With SCAN, we obtain for ZrSnSi2SO7 (No. 8) (remark: doubtful: it includes the strain energy of another functional's geometry) a mixing enthalpy with respect to Cm Zr2Si2SO7 and Cm Sn2Si2SO7 of -24.71 meV per atom.